Simulation summary

[r2SCAN+rVV10] clean SrO-terminated (001) surface of tetragonal SrTiO₃, etch step CCl4(g) → CCl3 (on 1 Sr) + Cl (on 2 Sr), where the CCl3 is held only through its Cl, with no bond from its C to the surface (CCl4 breaking its C-Cl bond), cell area 1.21 nm² (remark: a structure isn't fully relaxed): Cl-C distance at the transition state (a bond that the reaction breaks) = 3.13 Å, lower bound on the transition state's imaginary frequency = 84 cm-1